r²SCAN+rVV10 gives the reaction O-H* + MoO2Cl2 → O-MoO2Cl* + HCl at a full inhibitor layer of acetylacetone (enol) (bound by Hacac + OH* → C5H7O2* + H2O; 3.6 per nm²), less one molecule per cell, on amorphous Al2O3 with 7.2 OH per nm² (1.11 nm² cell) (remark: one patch of a glass that a learned potential made; the slab has a lower form) a Bader charge of the reacting O atom at the transition state of -1.25 e, a Bader charge of the reacting H atom at the transition state of 0.56 e, a Bader charge of the reacting Mo atom at the transition state of 2.56 e and a Bader charge of the reacting Cl atom at the transition state of -0.69 e.
r²SCAN+rVV10 predicts that the reaction Ru(tmm)(CO)3 → Ru(tmm)(CO)2* + CO (Ru(tmm)(CO)3 = tricarbonyl(trimethylenemethane)ruthenium) at a full inhibitor layer of tris(dimethylamino)(methyl)silane (bound by SiMe(NMe2)3 + H* → SiC5H15N2* + C2H7N; 0.7 per nm²) on methylated amorphous SiO₂ with 2.8 × 10¹⁴ Si-CH₃/cm² and 1.4 × 10¹⁴ OH/cm² (SiOCH model) (lateral cell area: 1.45 nm²) (remark: one patch of a glass that a learned potential made; the slab may have a lower form) has a Bader charge of the reacting O atom at the transition state of -1.67 e, a Bader charge of the reacting Ru atom at the transition state of 0.85 e and a Bader charge of the reacting C atom at the transition state of 1.17 e.
r²SCAN+rVV10 gives the reaction H2O → OH* + H* (dissociative adsorption) on pristine Rh(111) surface (0.99 nm² slab cell) (remark: r2SCAN+rVV10's magnetism here may be an artefact) a Bader charge of the reacting O atom at the transition state of -0.99 e and a Bader charge of the reacting H atom at the transition state of 0.12 e.
r²SCAN+rVV10 predicts that the reaction O-H* + MoOCl4 → O-MoOCl3* + HCl on non-crystalline TiO₂ with 4.1 surface OH groups per square nanometer (lateral cell area: 1.46 nm²) (remark: one patch of a glass that a learned potential made) has a Bader charge of the reacting O atom at the transition state of -1.07 e, a Bader charge of the reacting H atom at the transition state of 0.53 e, a Bader charge of the reacting Mo atom at the transition state of 2.52 e and a Bader charge of the reacting Cl atom at the transition state of -0.56 e.
r²SCAN+rVV10 predicts that the reaction Ru(PhEt)(Et-chd) → Ru(PhEt)* + Et-chd (Ru(PhEt)(Et-chd) = (1-ethyl-1,4-cyclohexadiene)(ethylbenzene)ruthenium) on Cu2O(100) with 5.6 bridging OH per nm² (a model of copper's native oxide) (1.43 nm² cell) has a Bader charge of the reacting O atom at the transition state of -1.18 e and a Bader charge of the reacting Ru atom at the transition state of 0.46 e.
r²SCAN+rVV10 predicts that the reaction RuO4 → RuO3* + O* at a full inhibitor layer of acetylacetone (enol) (bound by Hacac → C5H7O2* + ½ H2; 2.5 per nm²) on clean ruthenium (0001) surface (lateral cell area: 1.57 nm²) (remark: the inhibitors move aside, over an unknown barrier) has a Bader charge of the reacting O atom at the transition state of -0.96 e.
r²SCAN+rVV10 predicts that the reaction [CH3O]* + Ru(dmbd)(CO)3 → [CH3O]Ru(dmbd)(CO)2* + CO (Ru(dmbd)(CO)3 = tricarbonyl(2,3-dimethylbutadiene)ruthenium) at a full inhibitor layer of trimethoxy(propyl)silane (bound by Si(nPr)(OMe)3 → SiC5H13O2* + CH3O*; 1.7 per nm²) on bare TiN(100) slab (lateral cell area: 1.78 nm²) has a Bader charge of the reacting O atom at the transition state of -1.18 e, a Bader charge of the reacting Ru atom at the transition state of 1.01 e and a Bader charge of the reacting C atom at the transition state of 1.04 e.
r²SCAN+rVV10 gives the reaction O-H* + SiMe3(NEt2) → O-SiMe3* + HNEt2 (SiMe3(NEt2) = (diethylamino)trimethylsilane) on non-crystalline HfO₂ with 6.7 surface OH groups per square nanometer (lateral cell area: 1.19 nm²) (remark: one patch of a glass that a learned potential made; the saddle covers only part of the step) a Bader charge of the reacting O atom at the transition state of -1.39 e, a Bader charge of the reacting H atom at the transition state of 0.46 e, a Bader charge of the reacting Si atom at the transition state of 2.96 e and a Bader charge of the reacting N atom at the transition state of -1.28 e.